Crystal	Space group	Method	Bulk elastic modulus [GPa]
SrMg4Ir2	P4_2/mnm, tetragonal	DFT (r2SCAN)	69
ordered ScSb0.75P0.25	Cmmm, orthorhombic	DFT (r2SCAN)	77
Ba2CoRhGa6	R-3m	DFT (r2SCAN)	73
Y3Zn2Ga	P4/mmm, tetragonal	DFT (r2SCAN)	67
VN3S2Br2	P-1, triclinic	r2SCAN+rVV10	17
ZrTi3N	Pm-3m, cubic	DFT (r2SCAN)	154
CrFe4Ir	F-43m	DFT (r2SCAN)	177
Y3Ga5	Pnma, orthorhombic	DFT (r2SCAN)	77